DFT results

crystal & space group & case & method & remark & smallest-magnitude principal value of the ¹⁷O hyperfine tensor [MHz] & intermediate-magnitude principal value of the ¹⁷O hyperfine tensor [MHz] & largest-magnitude principal value of the ¹⁷O hyperfine tensor [MHz] & core correction A$_{1c}$ to the ¹⁷O Fermi-contact hyperfine coupling [MHz] \\
\hline
alpha-quartz silica & #154 & C interstitial defect, charge -1, spin 1/2, about C1 symmetry, nucleus: O with 2 Si at 1.60 to 1.63 Å, 2.83 Å from the atom with the most spin & HSE & - & -8.81 & -8.91 & -14.7 & 1.20 \\
monoclinic HfO2 & P21/c & Si on Hf's site, charge -1, spin 1/2, about C1 symmetry, nucleus: O with 3 Hf at 2.07 to 2.13 Å, 2.76 Å from the atom with the most spin & HSE & - & -40.7 & -40.9 & -54.9 & 2.98 \\
α-alumina & - & vacancy-C pair (V$_{\mathrm{Al}}$–C$_{\mathrm{Al}}$), charge +1, spin 3/2, about C1 symmetry, nucleus: O with 3 Al at 1.87 to 1.94 Å, 5.13 Å from the atom with the most spin, mean of 2 alike & HSE & a state with opposed spins is lower; the ground state is unsure & 24.0 & 24.1 & -97.0 & 33.8 \\
ordered Hf$_{0.5}$Zr$_{0.5}$O$_{2}$ & #7 & O-O pair (O$_{\mathrm{i}}$–O$_{\mathrm{i}}$), polar orthorhombic phase, Hf and Zr in alternate (001) planes, charge -1, spin 1/2, about C1 symmetry, nucleus: O with 1 O at 1.43 Å, 2 Zr at 2.09 to 2.14 Å and 1 Hf at 2.69 Å, part of the defect, 3.09 Å from the atom with the most spin & HSE & this charge is never the stable one & 0.41 & 0.52 & -0.56 & 0.04 \\